Calculated properties

Compound	Symmetry	System	Method	Remark	Result
AB-type thermal ALD of IrSi (A = IrCl₃, B = SiH₄) on Si-terminated IrSi(011) (cell axes b < a < c)	-	doses: 10 Pa for 2 s then 100 Pa for 10 s, with 5 s purges	a mean-field microkinetic model on rev-vdW-DF2 (worse than guessing on published processes)	this model missed its lab check; growth from the precursor alone may be false; some by-products' volatility is assumed; saturation is unsure, as dense layers rebuild the surface; unlimited, CVD-like growth from an endless supply of gas, off the film's composition; the amount may depend on the film's assumed reach; growth may be false, as a reactant would probably just condense	net Ir deposition per ALD cycle at 300 °C 180 atoms/nm²; net Si deposition per ALD cycle at 300 °C 300 atoms/nm²
Si-H oxidation of Si(OH)F₂-H by CH3COOOH(aq)	-	multistep oxidation in 1 M etchant with 3 extra explicit solvent waters	DLPNO-CCSD(T)/CBS//B3LYP-D4 plus ωB97M-V/SMD solvation	this method missed its lab check	Gibbs free energy of the reactant complex relative to the separated reactants at 25 °C 22.9 kJ/mol; relative Gibbs energy of TS1 (Si-O bond forming and H transfer, 25 °C, separated reactants taken as zero) 47.5 kJ/mol; G_rel of the 1st intermediate (adduct, T = 25 °C, referenced to separated reactants) 46.2 kJ/mol; relative Gibbs energy of the adduct INT2 (25 °C, separated reactants as zero) 42.1 kJ/mol; ΔG‡ for Si-O bond formation via TS3 measured from the separated reactants at 25 °C 60.0 kJ/mol; relative Gibbs energy of intermediate 3 (adduct, 25 °C, separated reactants = 0) 29.4 kJ/mol
transition state for the gas-phase protolysis reaction MoOF₄ + CH₃OH → MoO(CH₃O)F₃ + HF	-	on the singlet surface	ωB97X-D3(BJ)	-	breaking molybdenum–fluorine bond distance 2.20 Å; Mayer bond order of the breaking Mo–F bond 0.42; breaking hydrogen–oxygen bond distance 1.19 Å; Mayer bond order of the breaking H–O bond 0.48; bond-forming Mo···O distance 2.03 Å; BO_Mayer(Mo–O) of the forming bond 0.68
bare (111)-oriented copper surface	-	F atom (bonded to 3 Cu of the surface; one of 2 alike) of reacted XeF2 (split into Xe (with no bond to the surface) and 2 × F (on Cu)), coverage = 1.14/nm2	r2SCAN+rVV10	other products may be lower	distance from F to the nearest surface Cu atom 2.05 Å; longest F–Cu bond length to the surface 2.08 Å; vertical distance above the highest heavy atom of the adsorbate-free surface 1.4 Å
pristine TiN (100) facet	-	C atom (bonded to O and Mo; one of 5 alike) of intact adsorbed Mo(CO)6, coverage = 0.86/nm2	r2SCAN ΔSCF on r2SCAN+rVV10 geometries	its lab check passed, but had no case like this; a charge-transfer final state, so the main line may lie higher	C 1s XPS peak position on a Fermi-referenced binding-energy scale calibrated with one measured line 286.56 eV
bixbyite diindium trioxide	Ia3̄, No. 206	substitutional copper on the indium site (CuIn), S6-symmetric In site, neutral, 2 unpaired electrons, 1e20 defects/cm³, 300 K, relaxation-time approximation	r2SCAN + T-matrix and Boltzmann transport	this method missed its lab check; leaves out scattering by the defect's spin or reorientation	cut-off frequency below which phonon modes account for 50% of the lattice heat conduction 1.5 THz; phonon MFP at 50% thermal conductivity accumulation 120 nm
α-germanium	-	chromium substitutional (CrGe), RTA at 300 K, q = -1, S = 3/2, n_def = 1×10²⁰ cm⁻³, without phonon–carrier scattering	PBEsol (partly with r2SCAN force constants) + T-matrix and Boltzmann transport	the same calculation in r2SCAN missed its lab check on dopants that give free carriers; leaves out scattering by the defect's spin or reorientation; from a small supercell, whose images affect the defect strongly; the host's gap nearly or wholly closes in this functional	cut-off frequency below which phonon modes account for 50% of the lattice heat conduction 2.1 THz; phonon MFP at 50% thermal conductivity accumulation 81 nm
amorphous indium-zinc oxide (1:3 In:Zn)	-	Zn atom (bonded to 4 O; 3.06 Å from the defect) at an O vacancy (charge +2; the missing O was bonded to 1 In and 3 Zn; nearest metals In at 2.1 Å, Zn at 2.3 Å, Zn at 2.7 Å, Zn at 3.1 Å and Zn at 3.2 Å)	LAK on r2SCAN geometries	such values missed their lab check; a learned potential made the glass	⁶⁷Zn quadrupolar coupling constant C_Q 16.0 MHz
bare Ru(0001) facet	-	reaction WF4* → WF3* + F* (further dissociation; following WF6 → WF5* + F* and then WF5* → WF4* + F*; the grafted W is bonded to three Ru of the surface), 1.01 nm² supercell	r2SCAN+rVV10	-	Bader atomic charge Q(Ru) of the reacting atom in the transition-state structure 0.05 e; Bader atomic charge Q(W) of the reacting atom in the transition-state structure 2.04 e; Bader atomic charge Q(F) of the reacting atom in the transition-state structure -0.68 e
4H-SiC:P (P63mc, 1.56% of C sites, [P] = 7.6×10²⁰ cm⁻³)	-	ordered array of neutral impurities on hexagonal (h) sites, 4 nearest-neighbor Si, pure host's r2SCAN lattice, local symmetry 3m, spin-orbit coupling neglected	HSE06 on r2SCAN geometries	this method missed its lab check; another form is close in energy, and other methods may prefer it	optical mass for the same number of electrons added to the frozen bands of the undoped host 0.412 m₀; rigid-band unscreened plasma energy of the pristine host at equal electron density 1.59 eV
amorphous SiO₂ with 4.1 OH per 100 Å² of surface	-	HfCl4 adsorbed on a full inhibitor layer of 1,2,4-triazole (bound by triazole + OH* → C2H2N3* + H2O; 3.4 per nm²), A = 1.45 nm², P = 10 Pa	transition-state theory on r2SCAN+rVV10	not checked against measurements; one patch of a glass that a learned potential made; the slab has a lower form; with estimated vibrations	common logarithm of the fraction of sites occupied by the intact molecule at equilibrium at 250 °C, disregarding reactions 0.0
a-InGaZnO₄	-	O atom (bonded to 1 In and 3 Zn; 2.63 Å from the defect) at an O vacancy (charge 0; the missing O was bonded to 1 In and 3 Zn; nearest metals Zn at 1.6 Å, In at 1.7 Å, Zn at 1.8 Å, Zn at 2.8 Å and Zn at 3.3 Å)	r2SCAN meta-GGA	such values missed their lab check; a learned potential made the glass; includes a lasting rearrangement of the glass; the sign means little, as η is near 1	oxygen-17 quadrupolar coupling C_Q -1.56 MHz; quadrupolar asymmetry parameter ηQ 0.98
hydroxylated wurtzite ZnO(10-10), with 3.0 terminal OH, 3.0 bridging OH and 3.0 H2O per nm²	-	reaction O-H* + ZrCl4 → O-ZrCl3* + HCl (first ligand exchange), 1.34 nm² supercell	rev-vdW-DF2//r2SCAN+rVV10	not checked against measurements	reaction energy for the lowest-energy site found, between separated reactants and separated products -0.70 eV
(111)-oriented polar orthorhombic Hf₀.₅Zr₀.₅O₂ (space group Pca2_1) between short-circuited (0001)-oriented ruthenium electrodes	-	4 cation planes thick, ordered alloy, hcp Ru strained to fit the film, abrupt single-domain model, polarization counted from cubic fluorite, at the interface that the polarization points toward	r2SCAN+rVV10	not checked against measurements	surface density of contacts between the film's O and the electrode's Ru 6.6 per nm²; shortest contact distance between film O and electrode Ru atoms 2.04 Å; mean contact distance d(O_film–Ru_electrode) 2.09 Å; surface density of contacts between the film's Zr and the electrode's Ru 17.7 per nm²; shortest contact distance between film Zr and electrode Ru atoms 2.95 Å; mean contact distance d(Zr_film–Ru_electrode) 3.40 Å
amorphous In-Ga-Zn oxide (In:Ga:Zn = 1:4:1)	-	Ga atom (bonded to 4 O at 1.81 to 1.89 Å), defect-free, quenched sample 1	r2SCAN with semicore states	such values missed their lab check; a learned potential made the glass; the sign means little, as η is near 1	⁷¹Ga quadrupolar coupling constant C_Q -16.8 MHz
O/2H-WSe₂ (adatom on a free-standing monolayer, εxx = εyy = +4%)	-	-	rev-vdW-DF2	-	thermodynamically stable charge state with the Fermi level at mid-gap 0.00 e
oxygen vacancy near the a-HfO₂/a-Al₂O₃ interface	-	0.1 Å into the amorphous Al2O3 from interface 1, total charge +2, reaction: H in the O vacancy + H on a nearby anion → the vacancy + H2	r2SCAN + harmonic transition-state theory	one path at one site in one model; more than one step, with one saddle converged; only H's modes are counted, with one too many at the saddle; no tunnelling; not checked against measurements	factor by which the forward reaction is faster with hydrogen than with deuterium at 125 °C 1.3; factor by which the forward reaction is faster with hydrogen than with deuterium at 400 °C 1.1; hydrogen-to-deuterium isotope effect on the backward reaction rate at 125 °C 0.9; hydrogen-to-deuterium isotope effect on the backward reaction rate at 400 °C 1.0
zinc blende aluminium antimonide	-	substitutional zinc on the aluminum site (ZnAl), charge state -1	DFT (PBEsol)	-	direction-independent on-site spring constant k of zinc 5.8 eV/Å²
reaction MoCp2Cl2* + Al(CH3)3* → MoCp2Cl* + Al(CH3)3Cl* on Mo(110)	-	-	optB88-vdW//rev-vdW-DF2	this method puts whole depositions too far uphill; a pose with a barely broken bond is lower	energy change of the surface reaction, each species adsorbed on its own -2.07 eV
bare α-Al2O3(0001)	-	ordered monolayer of the thiol C12H23F3S (R-SH → RS* + H*, R = 12,12,12-trifluorododecyl, H* on a surface anion)	rev-vdW-DF2	not checked against measurements; a small difference, which magnifies errors	differential reaction energy per molecule from 2.56 to 3.41 molecules/nm² (negative = favorable) -2.5 eV
anatase TiO2 with 1 Zr for Ti in 8 formula units	-	stress-free, space group P-42m, the ideal anatase cell's axes a ≤ b	DFT-LDA	the same calculation in PBEsol on the r2SCAN+rVV10 structure missed its lab check	electronic contribution to the permittivity along a 6.58; ε∞ along b 6.58; optical permittivity ε∞ along c 5.95
polar orthorhombic (Pca21) Hf₀.₅Zr₀.₅O₂ with La on 6.25% of the cation sites and compensating vacancies on 1.56% of the O sites	-	εxx = εyy = -1% referred to the polar phase's (001) plane, this phase's own lowest-energy orientation, one SQS realization, Hf₁₅Zr₁₅La₂O₆₃	HSE06 on r2SCAN+rVV10 geometries	not checked against measurements	calculated bandgap (counting any defect levels) 5.1 eV
gas-phase ion-pair formation e⁻ + Hf(OtBu)3 → Hf(OtBu)2⁺ + OtBu⁻ + e⁻	-	-	B2GP-PLYP-D3(BJ)//ωB97X-D3(BJ)	not checked against measurements	thermochemical threshold at 0 K 9.08 eV
dissociative electron attachment to gas-phase Hf(CF₃)Cl₃ yielding Cl⁻ and Hf(CF₃)Cl₂	-	-	r2SCAN-D4//ωB97X-D3(BJ)	not checked against measurements	thermochemical threshold at 0 K 1.86 eV
Si(100)-(2×1), with one Cl on each dimer atom	-	Hf atom (bonded to 4 F, and to 2 Cl of the surface) of intact adsorbed HfF4, coverage 0.85 per nm²	r2SCAN ΔSCF on r2SCAN+rVV10 geometries	its lab check passed, but had no case like this; its calibration, in a metal, may not carry over; at best metastable, as a reacted form is lower; less sure, as electrons probably drifted into a level that the hole pulls down; less sure for a transition metal in a compound	Hf 4f7/2 core-level binding energy (CLBE, from the surface's pre-adsorption vacuum level, aligned to one measured peak) 22.96 eV
amorphous HfO₂ with 6.7 OH per 100 Å² of surface	-	reaction Hf(NMe2)4 → Hf(NMe2)3* + NMe2* (Hf(NMe2)4 = tetrakis(dimethylamido)hafnium), A = 1.19 nm², P = 10 Pa	transition-state theory on optB88-vdW//r2SCAN+rVV10	r2SCAN+rVV10 missed its lab check on sticking probabilities; includes a rearrangement of the surface; one patch of a glass that a learned potential made; with estimated vibrations	log10 of the surface reaction rate constant relative to the adsorbed state, k in s⁻¹, T = 250 °C 10.7
gas-phase reaction GaH2(NHMe) → GaH2 + NHMe	-	-	PBE0-D3(BJ)	not checked against measurements	DH_298 (bond dissociation enthalpy) 348.8 kJ/mol; entropy change of the reaction at 298 K and 1 bar 167 J/(mol K)
amorphous SiBCN (hydrogen content 8 at.%, cell composition Si₂₈B₂₄N₅₄C₈H₁₀)	-	reaction B-N + HF → B-F + H-N of one molecule with one B-N bond, representative site, bond length 1.51 Å, first shell of attacked B: 2 N + 1 C, first shell of leaving N: 1 B + 2 Si at 124° and 140° to the bond	transition-state theory on r2SCAN+rVV10	not checked against measurements; the glass is a bond-switching model; this glass's gap and easiest reactions may be those of defects; the attacked bond doesn't fully break; no tunnelling or back reaction	lg k at 400 °C (rate constant k in s⁻¹, reactant molecule already beside the bond) 10.4; lg r at 400 °C (reaction frequency r per bond in s⁻¹, gas uptake equilibrated at 1 bar) 0.7; lg k at 900 °C (rate constant k in s⁻¹, reactant molecule already beside the bond) 11.6; lg r at 900 °C (reaction frequency r per bond in s⁻¹, gas uptake equilibrated at 1 bar) 2.9
interstitial B at the coincidence interface of Al3Sc(111) with two sheets of graphene	-	most stable interstitial site, one solute atom per 0.87 nm², matched at 3:16 surface cells, rotated by 30°, graphene strained by 1.8% and 1.8%	r2SCAN+rVV10	not checked against measurements; an idealized interface, with no sites tried inside the graphene	segregation energy relative to an interstitial site in bulk Al₃Sc (negative = favourable) -0.98 eV
reaction SiN(CH3)2* → N(CH3)2* + Si* on Si-terminated ZrSi2(021) (axes c < a < b)	-	-	r2SCAN+rVV10//rev-vdW-DF2	not checked against measurements	energy change of the surface reaction, each species adsorbed on its own -0.39 eV
free-standing SnO₂ in the rutile structure (P42/mnm, (110) slab, thickness = 4 cation layers)	-	2×1 cell, with 2 × (O replaced by 2 F) on each face per 43 Å² cell	one-shot HSE06 on r2SCAN+rVV10 orbitals and geometries	not checked against measurements; a one-shot gap may be too wide; the k-mesh can miss a band edge	electron affinity from the bulk CBM, averaged over both surfaces 7.89 eV
niobium(IV) oxide (NbO₂)	I4₁/a, No. 88	-	rev-vdW-DF2	-	average volume per atom 12 Å³/atom